First-principles data

compound  space group  system  functional  calculated band gap [eV]
ThRuSiN  P4/nmm, tetragonal  -  r2SCAN  0.0
BeCN<sub>2</sub>  I-4m2, tetragonal  -  HSE06  5.0
gold(III) phosphate  C2/c, monoclinic  -  evGW0  4.7
ZrTi<sub>2</sub>O<sub>6</sub>  P1, triclinic  -  DD-RSH-CAM with spin-orbit coupling  5.3
Mg<sub>2</sub>ZnAs<sub>2</sub>  P3m1, trigonal  start: HSE06  G0W0@HSE06 with spin-orbit coupling  1.4
SnGeO<sub>4</sub>  P2<sub>1</sub>/c, monoclinic  -  r²SCANh  3.0
Rb<sub>3</sub>Pd<sub>4</sub>F<sub>12</sub>  Im-3m, cubic  -  HSE06  0.0
Zn<sub>2</sub>Ti<sub>3</sub>O<sub>8</sub>  P6<sub>3</sub>mc, hexagonal  -  HSE06  4.1